First-principles data

Formula  Symmetry  System  Method  Remark  Surface energy [J/m2]
tetragonal Mn₂ZnAl  P4/mmm, #123  (110) surface plane, 7.7 Å thick film  PBE  doubtful: it includes the strain energy of another functional's geometry  2.01
L12 NbCo₃  -  (111) surface plane, 10.3 Å thick film  PBE  doubtful: it includes the strain energy of another functional's geometry  2.62
cristobalite-type GeO₂  P4₁2₁2, #92  (100) surface plane, 10.0 Å thick film  SevenNet-l3i5+D3(BJ) (machine-learned potential)  -  0.63
monoclinic CoPtSi₂  P2₁, #4  (001) surface plane, 9.4 Å thick film  PBEsol  -  1.42
MgY2C2  P-6m2  (11-20) surface, 7.5 Å film  r2SCAN  doubtful: it includes the strain energy of another functional's geometry  1.28
monoclinic NiWO₄  P2/c, #13  (001) surface plane, 4.9 Å thick film  PBEsol  not the ground state  1.12
monoclinic TiMo  C2/m, #12  (110) surface plane, 6.9 Å thick film  LDA  -  2.77
orthorhombic FeCo₂Pt  Pmmm, #47  (110) surface plane, 6.3 Å thick film  PBE  doubtful: it includes the strain energy of another functional's geometry  2.09